rhombohedral NbLiO₃ (R3c, no. 161), LiNbO₃ prototype, fully relaxed shear in the (0001)[1-100] slip system; r2SCAN; shear force per unit deformed area at 1.4% shear strain: 0.83 GPa; shear force per unit deformed area at 3.5% shear strain: 2.03 GPa; shear force per unit deformed area at 7% shear strain: 3.96 GPa; shear force per unit deformed area at 10.5% shear strain: 5.49 GPa; shear force per unit deformed area at 12.2% shear strain: 5.95 GPa; shear force per unit deformed area at 14% shear strain: 6.28 GPa
the gas-phase reaction SiCl(CH3)3 + SiH3OH → Si(CH3)3(OSiH3) + HCl, second reactant: a molecular model of a lone silanol, in its smallest model; surface modeled: silica; transition-state theory with Eckart tunneling on CCSD(T)//ωB97X-D3(BJ) (remark: not checked against measurements); log10(k∞/cm³ molecule⁻¹ s⁻¹) at 100 °C: -30.4; log10(k∞/cm³ molecule⁻¹ s⁻¹) at 200 °C: -27.2; log10(k∞/cm³ molecule⁻¹ s⁻¹) at 300 °C: -25.0; log10(k∞/cm³ molecule⁻¹ s⁻¹) at 400 °C: -23.5